DFT results

[vdW-DF2] O3 Si1 Zn1 (space group C2/m), -2.4% biaxial strain in the (010) plane: computed band gap = 2.85 eV